Calculated properties

formula & symmetry & case & theory & remark & result \\
\hline
ordered Mo₀.₅W₁.₅O₃ & R3 & - & HSE & - & polycrystalline transverse sound velocity 4.094 km/s; θD from elastic constants 619.7 K \\
Ag1 O4 P1 Sr1 & I-4 & - & MACE-MPA-0 (machine-learned potential) & without LO-TO splitting & highest optical phonon frequency at Γ 936 1/cm \\
Co1 Ge2 & Cmce & +5.4% shear strain between [001] and [100] & GGA-PBEsol & without LO-TO splitting & highest optical phonon frequency at Γ 302 1/cm \\
Ag3 Ba1 Si1 & R3m & - & r²SCAN & - & mean atomic volume 23.9 Å^3/atom \\
ordered FrAuSe₀.₂₅S₀.₇₅ & Imm2 & - & GGA-PBEsol & - & average high-frequency dielectric constant 4.728; directionally averaged long-wavelength refractive index 2.174 \\
Rh2 Ti1 Zn1 & Pmmm & - & r²SCAN & - & room-temperature resistivity 18.7 μΩ·cm \\
ordered Sn₀.₃₇₅Si₀.₆₂₅ & R3m & - & MACE-MPA-0 (machine-learned potential) & - & mean atomic volume 25.7 Å^3/atom \\
Cd3HgZn2Te6 & Cm & +3% biaxial strain in the (100) plane, other dimensions held & r²SCAN & without LO-TO splitting & highest optical phonon frequency at Γ 160 1/cm \\
C6Br4O6Ru2 & C2/m & at 2 GPa & rVV10 & without LO-TO splitting & highest optical phonon frequency at Γ 2093 1/cm \\
Ag1 Sc1 Y2 & P4/mmm & on the lattice of MgY2Sc & HSE & - & calculated band gap Eg 0.00 eV \\
Ga1 Pd4 Sn1 Zn2 & P4/mmm & - & HSE & - & mean atomic volume 15.2 Å^3/atom \\
Cu2 O3 & Fdd2 & - & r²SCAN & without LO-TO splitting & highest optical phonon frequency at Γ 644 1/cm \\
Li4Se3S & P3m1 & - & MACE-MPA-0 (machine-learned potential) & - & mean atomic volume 19.1 Å^3/atom \\
Li5 P1 Se1 & P4/mmm & on the lattice of Li5PS & GGA-PBEsol & without LO-TO splitting & highest optical phonon frequency at Γ 495 1/cm \\
As8 Ga9 N1 & P31m & - & GGA-PBEsol & without LO-TO splitting & highest optical phonon frequency at Γ 468 1/cm \\
Fe2 Mn1 Ru1 & I4/mmm & - & optPBE-vdW & - & K0 280 GPa \\
AgCu & R-3m & - & GGA-PBEsol & - & mean atomic volume 14.2 Å^3/atom \\
ordered AlP₀.₂As₀.₆Sb₀.₂ & R3m & - & HSE & - & calculated min. direct gap 1.523 eV \\
Au1 Ga1 Pt1 & P6₃/mmc & - & GGA-PBEsol & - & mean atomic volume 15.5 Å^3/atom \\
Ag5 Cu3 & P4/mmm & - & HSE & without LO-TO splitting & highest optical phonon frequency at Γ 207 1/cm \\
I3 K2 Na1 & P-3m1 & - & GGA-PBEsol & without LO-TO splitting & highest optical phonon frequency at Γ 149 1/cm \\
C2 Sn1 Zr1 & P3m1 & - & r²SCAN & - & calculated band gap Eg 1.78 eV \\
Co2 Nb1 Zn1 & Fm-3m & +2.4% biaxial strain in the (001) plane & r²SCAN & - & DOS within ~0.2 eV of EF 0.491 states/eV per atom; avg. Fermi velocity vF 2.705 10⁵ m/s; spin polarisation of the electronic states near the Fermi level 64.61 %; maximum site-projected spin moment 0.793 μ_B; E_strained − E_unstrained 10.37 meV atom⁻¹; half-trace of the in-plane stress tensor (compression negative) 5.174 GPa \\
Ag1 Au2 W1 & P4/mmm & - & HSE & - & elastic modulus C13 139.3 GPa; elastic modulus C33 194.9 GPa; elastic modulus C44 59.50 GPa; Poisson's ratio from the Hill-averaged bulk and shear moduli 0.364; longitudinal sound speed in the polycrystalline material 3.675 km/s; polycrystalline transverse sound velocity 1.698 km/s \\